Simulation summary

Formula, Space group, Theory, Calculated lowest direct band-gap energy E_dir [eV]
TiGeO4, "Cmmm, #65", DFT-PBE, 1.351
RbCs2Cl3, "I4/mmm, #139", PBE+D3(BJ), 4.798